crystal & space group & case & method & remark & highest-frequency Γ mode without LO–TO splitting [cm-1] \\
\hline
Cd3Mg2SSe4 & Imm2 & - & PET-MAD-S 1.6 (machine-learned potential) & without LO-TO splitting & 311 \\
Al3Ag & Pmmm & on the lattice of NiAl3 & EAM (force field) & doubtful: it relaxed to a cell whose proportions differ from the given one's by over 8%; without LO-TO splitting & 320 \\
BaBe2N2 & I4/mcm & - & DFT (r2SCAN) & without LO-TO splitting & 990 \\
TiAl3-type Pd3In & I4/mmm & +1.5% uniaxial strain along [110] & DFT-PBEsol & without LO-TO splitting & 206 \\